Simulation summary

Calculations on Mo_Si in 4H-carborundum (space group P6₃mc, hexagonal) (4H polytype, charge 0, spin 1, on the quasi-cubic site of Si, about C3v symmetry, nucleus: C with 3 Si at 1.86 to 1.87 Å and 1 Mo at 2.02 Å, 2.02 Å from the atom with the most spin, mean of 3 alike) with PBEsol on HSE06 geometries yield an isotropic ¹³C hyperfine coupling a of -9.53 MHz, an axial ¹³C hyperfine coupling b (A∥ = a + 2b) of 0.58 MHz and a net spin on the atom (in its Voronoi cell) of 0.049 electrons.